Computed values

ωB97M-V/SMD//B3LYP-D4 with 12 explicit outer waters gives aqueous [Ni(C4H4NO2)(H2O)5]⁺ (octahedral, triplet, ligand bound by 1 amide N; ligand, in any protonation state: succinimidate) a Σq_IAO(outer H2O) of 0.26 e.
ωB97M-V/SMD//B3LYP-D4 with 12 explicit outer waters gives aqueous [Ru(NH3)2(H2O)4]³⁺ (octahedral, doublet) a Σq_IAO(outer H2O) of 0.76 e.
ωB97M-V/SMD//B3LYP-D4 with 12 explicit outer waters gives [WO(C6H4O2)(OH)2(H2O)] (solvent: water) (octahedral, singlet, ligand bound by 2 phenolic O; ligand, in any protonation state: catecholate) a Σq_IAO(outer H2O) of 0.20 e.
ωB97M-V/SMD//B3LYP-D4 with 12 explicit outer waters predicts that In(C3H6NO2)(H2O)4²⁺ (aq) (octahedral, singlet, ligand bound by 1 amine N and 1 carboxyl O; ligand, in any protonation state: L-alaninate) has a Σq_IAO(outer H2O) of 0.72 e.
ωB97M-V/SMD//B3LYP-D4 with 12 explicit outer waters gives the [In(C3H11N2)(OH)(H2O)4]3+ cation in aqueous media (octahedral, singlet, ligand bound by 1 amine N, protonated at amine N; ligand, in any protonation state: 1,3-diaminopropane) a Σq_IAO(outer H2O) of 0.67 e.
ωB97M-V/SMD//B3LYP-D4 with 12 explicit outer waters gives aqueous [WO2(C3H2O4)(OH)(H2O)]⁻ (octahedral, singlet, ligand bound by 2 carboxyl O; ligand, in any protonation state: malonate) a Σq_IAO(outer H2O) of -0.10 e.
ωB97M-V/SMD//B3LYP-D4 with 12 explicit outer waters predicts that [Cu(C3H2O4)2(H2O)]³⁻(aq) (T-shaped, singlet, ligand bound by 2 carboxyl O; ligand, in any protonation state: malonate) has a Σq_IAO(outer H2O) of -0.84 e.
ωB97M-V/SMD//B3LYP-D4 with 12 explicit outer waters predicts that the [Ga(C3H4N2)2(H2O)4]3+ cation in aqueous media (octahedral, singlet, ligand bound by 2 ring N, protonated at ring N ×2; ligand, in any protonation state: imidazole) has a Σq_IAO(outer H2O) of 0.78 e.
ωB97M-V/SMD//B3LYP-D4 with 12 explicit outer waters predicts that Ca(H2O)8²⁺ (aq) (SAP geometry, singlet spin state) has a Σq_IAO(outer H2O) of 0.48 e.
ωB97M-V/SMD//B3LYP-D4 with 12 explicit outer waters predicts that the [Cr(NH3)5(H2O)]3+ cation in aqueous media (S = 3/2 state in an octahedral environment) has a Σq_IAO(outer H2O) of 0.43 e.
ωB97M-V/SMD//B3LYP-D4 with 12 explicit outer waters gives the [MoO2(C4H4O6)(OH)(H2O)]⁻ anion in water (octahedral, singlet, ligand bound by 1 alcohol O and 1 carboxyl O, protonated at alcohol O and carboxyl O; ligand, in any protonation state: L-tartrate) a Σq_IAO(outer H2O) of -0.30 e.
ωB97M-V/SMD//B3LYP-D4 with 12 explicit outer waters gives [Cu(C2H2O2S)(H2O)3] (solvent: water) (square pyramidal, doublet, ligand bound by 1 carboxyl O and 1 thiol S; ligand, in any protonation state: thioglycolate) a Σq_IAO(outer H2O) of 0.00 e.
ωB97M-V/SMD//B3LYP-D4 with 12 explicit outer waters predicts that MoO3(C2H3O2)(OH)²⁻ (aq) (trigonal bipyramidal, singlet, ligand bound by 1 carboxyl O; ligand, in any protonation state: acetate) (remark: a species often fell apart among outer waters) has a Σq_IAO(outer H2O) of -0.52 e.
ωB97M-V/SMD//B3LYP-D4 with 12 explicit outer waters predicts that aqueous [Ga(HCO3)(OH)(H2O)4]⁺ (octahedral, singlet, ligand bound by 1 O, protonated at O; ligand, in any protonation state: carbonate) has a Σq_IAO(outer H2O) of 0.40 e.
ωB97M-V/SMD//B3LYP-D4 with 12 explicit outer waters predicts that Cu(NH3)(H2O)4²⁺ (aq) (square pyramidal, doublet) has a Σq_IAO(outer H2O) of 0.59 e.
ωB97M-V/SMD//B3LYP-D4 with 12 explicit outer waters predicts that aqueous [Ru(C2H3N3)(H2O)5]³⁺ (octahedral, doublet, ligand bound by 1 ring N, protonated at ring N; ligand, in any protonation state: 1,2,3-triazole) has a Σq_IAO(outer H2O) of 0.89 e.
ωB97M-V/SMD//B3LYP-D4 with 12 explicit outer waters gives aqueous [Pd(C3H2O4)(H2O)2] (square planar, singlet, ligand bound by 2 carboxyl O; ligand, in any protonation state: malonate) a Σq_IAO(outer H2O) of 0.07 e.
ωB97M-V/SMD//B3LYP-D4 with 12 explicit outer waters gives [Hf(C3H4O3)(OH)2(H2O)3] (solvent: water) (pentagonal bipyramidal, singlet, ligand bound by 1 alcohol O and 1 carboxyl O; ligand, in any protonation state: L-lactate) a Σq_IAO(outer H2O) of -0.05 e.
ωB97M-V/SMD//B3LYP-D4 with 12 explicit outer waters predicts that aqueous [Fe(C2H6NO)(H2O)4]²⁺ (octahedral, sextet, ligand bound by 1 alcohol O and 1 amine N; ligand, in any protonation state: ethanolamine) has a Σq_IAO(outer H2O) of 0.49 e.
ωB97M-V/SMD//B3LYP-D4 with 12 explicit outer waters gives [In(C6H4O2)(H2O)4]⁺ dissolved in water (octahedral, singlet, ligand bound by 2 phenolic O; ligand, in any protonation state: catecholate) a Σq_IAO(outer H2O) of 0.41 e.
ωB97M-V/SMD//B3LYP-D4 with 12 explicit outer waters gives the [Fe(NH2OH)(H2O)5]3+ cation in aqueous media (octahedral, sextet, ligand bound by 1 O on N, protonated at amine N; ligand, in any protonation state: hydroxylamine) a Σq_IAO(outer H2O) of 0.90 e.
ωB97M-V/SMD//B3LYP-D4 with 12 explicit outer waters predicts that aqueous [Pd(NH3)2(H2O)2]²⁺ (square planar, singlet) has a Σq_IAO(outer H2O) of 0.42 e.
ωB97M-V/SMD//B3LYP-D4 with 12 explicit outer waters predicts that [Au(C2O4)(H2O)2]⁺ dissolved in water (square planar, singlet, ligand bound by 2 carboxyl O; ligand, in any protonation state: oxalate) has a Σq_IAO(outer H2O) of 0.55 e.
ωB97M-V/SMD//B3LYP-D4 with 12 explicit outer waters gives Al(C2H7O7P2)(H2O)4²⁺ (aq) (octahedral, singlet, ligand bound by 2 phosphoryl O, protonated at alcohol O and phosphoryl O ×3; ligand, in any protonation state: 1-hydroxyethane-1,1-diphosphonate) a Σq_IAO(outer H2O) of 0.88 e.